Calculated properties

At the HSE06 level, CsPrMgTe<sub>3</sub> in Cmcm (remark: 4f levels left out) shows a computed least direct gap of 2.41 eV.

According to HSE06+D3, W<sub>3</sub>Se<sub>4</sub>S<sub>2</sub> in Cmcm has a volume of 18 Å³/atom.

According to r2SCAN, TcGe in P2<sub>1</sub>3 has a mean energy of a set of vacancies of 1.12 eV.

At the HSEsol level, Ba<sub>24</sub>Sb<sub>7</sub>(BO<sub>3</sub>)<sub>8</sub>F in Cm shows an energy of formation of -2.5 eV/atom.

According to r2SCAN, Sr2Cu2CdTiS6 in P21/c has a net moment of 0.0 μB/atom.

At the r2SCAN level, Sc<sub>3</sub>SeS<sub>2</sub> in Immm shows a shear modulus of 54 GPa and a Young's modulus of 138 GPa.

At the r²SCAN+rVV10 level, Ba3Sr9Bi4I12 in Pm-3n shows a computed band gap of 1.2 eV.

At the r²SCAN+rVV10 level, HgZn<sub>15</sub>Ga<sub>2</sub>Al<sub>2</sub>S<sub>16</sub>Cl<sub>12</sub> in P2 shows a density of 3.69 g/cm³, an energy above competing phases of 25 meV/atom and a cohesive energy of 3.32 eV/atom.